Computed values

* AgYIn<sub>2</sub>I<sub>6</sub> (R3): SevenNet-l3i5 (machine-learned potential) cell volume per atom 45 Å3/atom